Computed values

VHf2NbC4 [C2/m]; DFT (PBEsol); density of states within about 0.2 eV of the Fermi level: 0.392 states/eV per atom; shear modulus (Hill average): 202.1 GPa; Young's modulus (Hill average): 488.7 GPa; Poisson's ratio (Hill average): 0.209; longitudinal speed of sound in a polycrystal: 7.291 km/s; transverse speed of sound in a polycrystal: 4.424 km/s
(1 0 1)-oriented Ta₂Pt surface [I4/mcm], film 12.0 angstroms in thickness; DFT-LDA (remark: doubtful: it includes the strain energy of another functional's geometry); surface energy: 3.07 J/m²
(1 1 0)-oriented Rh₄PtAl₅ surface [P4/mmm], film 4.2 angstroms in thickness; HISS (remark: doubtful: it includes the strain energy of another functional's geometry); surface energy: 2.11 J/m²
m-LaVO₄, La-site Ti (Ti(La)), substituted fraction x = 1/4; DFT (PBEsol); lattice constant a: 6.564 Å; lattice constant b: 7.471 Å; lattice constant c: 7.917 Å; mean distance from the doped site to its 9 nearest neighbours: 2.522 Å; change in volume per atom: -1.969 %
1:2 ordered perovskite Ba₃MgTa₂O₉; r2SCAN meta-GGA; lattice constant a: 5.781 Å; lattice constant c: 7.103 Å [experimental value: a = 5.773, c = 7.094 Å (hexagonal perovskite, B-site ordered, ceramic, powder XRD)]
In4Ta3NbO16 [C2]; MACE-MPA-0 (machine-learned potential); volume: 12.6 Å³ per atom
(1 1 0)-oriented Ba₂CaRuO₆ surface [Fm3̄m], film 11.7 angstroms in thickness; r2SCAN meta-GGA (remark: not the ground state); density of states within about 0.2 eV of the Fermi level: 0.302 states/eV per atom; spin polarisation near the Fermi level: 100 %; largest spin moment on one atom: 1.533 μB
(1 1 0)-oriented Pt₅Ni₄ surface [I4/mmm], film 5.7 angstroms in thickness; DFT (PBEsol); surface energy: 2.23 J/m²